First-principles data

Ca$_2$TeI$_2$ (R-3m) by a fit to the RPA's screening (on r²SCAN's bands) -> range-separation parameter of the model dielectric function 1.17 Å⁻¹
rhombohedral KIO3 (R3m) by a fit to the RPA's screening (on r²SCAN's bands) -> range-separation parameter of the model dielectric function 1.30 Å⁻¹